Simulation summary

HSE06 on r2SCAN geometries gives an O atom (neighbours Ga at 1.82 Å (which has 4 O), Ga at 1.84 Å (4 O), Zn at 1.97 Å (3 O); 2.66 Å from the defect) at an O vacancy (charge 0; the missing O was bonded to 2 Ga and 2 Zn; nearest metals Ga at 1.2 Å, Zn at 1.8 Å, Zn at 1.9 Å, Ga at 2.6 Å and Ga at 2.9 Å) in low-density amorphous structure of InGaZnO4 at 5.53 grams per cubic centimetre (remark: such values missed their lab check; a learned potential made the glass) an electric quadrupole coupling constant C_Q of the O-17 nucleus of 4.81 MHz and a quadrupolar asymmetry of 0.56.